DFT results

Calculations on a Ga atom (with a share of the trapped electrons; neighbours O at 1.88, 1.90 and 2.01 Å; nearest metal Ga at 2.64 Å; 1.57 Å from the defect) at an O vacancy (charge 0; the missing O was bonded to 1 In and 2 Ga; nearest metals Ga at 1.6 Å, Ga at 1.6 Å, In at 2.3 Å, Ga at 3.5 Å and Ga at 3.8 Å) in amorphous In-Ga-Zn oxide (In:Ga:Zn = 2:3:1) with HSE06 on r2SCAN geometries (remark: such values missed their lab check; a learned potential made the glass; the sign means little, as η is near 1) yield a quadrupole coupling C_Q of ⁷¹Ga of -21.5 MHz and a field-gradient asymmetry η of 0.99. Calculations on a Ga atom (bonded to 4 O; 2.08 Å from the defect) at an O vacancy (charge +2; the missing O was bonded to 3 Ga; nearest metals Ga at 1.9 Å, Ga at 2.1 Å, Ga at 2.4 Å, Ga at 3.3 Å and Ga at 3.3 Å) in amorphous indium gallium zinc oxide with an atomic ratio of In:Ga:Zn = 1:3:2 with r2SCAN meta-GGA (remark: such values missed their lab check; a learned potential made the glass; includes a lasting rearrangement of the glass) yield a quadrupole coupling C_Q of ⁷¹Ga of 29.5 MHz and a field-gradient asymmetry η of 0.52. With r2SCAN meta-GGA, we obtain for a Ga atom (bonded to 4 O; 3.49 Å from the defect) at an O vacancy holding one H (charge +1; as H on metal; the missing O was bonded to 3 Ga; nearest metals Ga at 1.8 Å, Ga at 1.9 Å, Ga at 2.8 Å, Ga at 3.5 Å and Ga at 3.7 Å) in amorphous Ga-Zn-O with Ga:Zn = 2:1 (remark: such values missed their lab check; a learned potential made the glass; includes a lasting rearrangement of the glass) a quadrupole coupling C_Q of ⁷¹Ga of -23.3 MHz and a field-gradient asymmetry η of 0.62. With r2SCAN meta-GGA, we obtain for a Ga atom (bonded to 4 O; 3.07 Å from the defect) at an O vacancy (charge +2; the missing O was bonded to 2 In and 1 Ga; nearest metals In at 1.9 Å, In at 2.3 Å, Ga at 2.6 Å, Ga at 3.1 Å and In at 3.2 Å) in amorphous In-Ga oxide (In:Ga = 1:1) (remark: such values missed their lab check; a learned potential made the glass) a quadrupole coupling C_Q of ⁷¹Ga of -16.6 MHz and a field-gradient asymmetry η of 0.38.